Calculated properties

rVV10 gives trigonal SrPbCu₂O₂S₂ in #156 a density of states N(E) averaged over approximately EF ± 0.2 eV of 0.829 states/eV per atom, a GH of 21.95 GPa, an E_Hill of 59.41 GPa, an elastic constant C11 of 103.0 GPa, an elastic constant C12 of 57.85 GPa and an elastic constant C13 of 52.13 GPa.
r2SCAN+rVV10 predicts that tetragonal LaRuCoB₂ in #119 has a density of states N(E) averaged over approximately EF ± 0.2 eV of 0.283 states/eV per atom.
r²SCAN gives Cu2SnTe3 in Imm2 (at 6 GPa) a density of states N(E) averaged over approximately EF ± 0.2 eV of 0.062 states/eV per atom.
HSE06 gives tetragonal Mg₂ZrPd in #123 a density of states N(E) averaged over approximately EF ± 0.2 eV of 0.714 states/eV per atom.